Simulation summary

According to GAM, Ti2SnSSe5 in P3m1, No. 156 has a DOS within ~0.2 eV of EF of 0.264 states/eV per atom.

According to r2SCAN meta-GGA, Pt2Cu2AsPS4 in Cm, No. 8 (at 4 GPa) has a unit-cell edge length a of 15.59 Å, a lattice parameter b of 3.688 Å, a cell length c of 5.752 Å, a volumetric mass density of 7.545 g/cm3, a ⟨dNN⟩ of 2.231 Å and a shortest bond length from Cu to its first coordination sphere of 2.205 Å.